Compound  Space group  System  Functional  Result
ordered In₀.₅Ga₀.₅As₀.₅Sb₀.₅  P222₁  Se atom occupying a Sb lattice site, sublattice concentration 1/8  DFT-r2SCAN  unit-cell edge length a 6.120 angstrom; lattice constant b 6.131 angstrom; c-axis length 6.100 angstrom; average bond length at the dopant site (4 nearest neighbors) 2.685 angstrom; change in average atomic volume -0.276 %
CrPd₅P  P4/mmm  Se atom occupying a P lattice site, sublattice concentration 1/4  DFT-PBEsol  unit-cell edge length a 3.895 angstrom; c-axis length 6.776 angstrom; average bond length at the dopant site (8 nearest neighbors) 2.467 angstrom; change in average atomic volume 1.615 %
TiCu2Al  Fm-3m  V substituting for Ti, 25% V  DFT-r2SCAN  unit-cell edge length a 5.972 angstrom; average bond length at the dopant site (8 nearest neighbors) 2.605 angstrom; change in average atomic volume -0.445 %
BaSc₂O₄  Cmcm  -  DFT-r2SCAN  unit-cell edge length a 3.250 angstrom; lattice constant b 10.64 angstrom; c-axis length 10.92 angstrom